## orthorhombic CuCa2P [Amm2]
r²SCAN results
11 component of the elastic stiffness tensor in Voigt notation: 117 GPa
12 component of the elastic stiffness tensor in Voigt notation: 25.5 GPa
13 component of the elastic stiffness tensor in Voigt notation: 38.4 GPa
22 component of the elastic stiffness tensor in Voigt notation: 96.4 GPa
23 component of the elastic stiffness tensor in Voigt notation: 30.7 GPa
33 component of the elastic stiffness tensor in Voigt notation: 79.0 GPa